When monoclinic PtNiCu2 (C2/m) (at 1.5 GPa) is calculated with EAM (force field), the lowest zone-center optical phonon frequency (negative if imaginary) is 99.35 cm⁻¹.